Within DD-RSH-CAM, rhombohedral WMoTl2BaO8 in R3m is found to have a calculated energy band gap of 5.99 eV.